First-principles data

## BaMg2O8Sr [C2], (1,1) superlattice
HSE06 results
mean separation ⟨d⟩ between strontium and its 8 closest neighbors: 2.535 Å
mean separation ⟨d⟩ between barium and its 8 closest neighbors: 2.653 Å